Calculated properties

AlH(CH3)Br(ads) → AlH(CH3)(ads) + Br(ads) on Al-terminated γ-TiAl(110) was studied in rev-vdW-DF2 (remark: this method missed its lab check), where its ETS − EIS, with the adsorbed reactant as initial state equals 0.15 eV and its ETS − E(gas-phase reactant) equals -1.68 eV.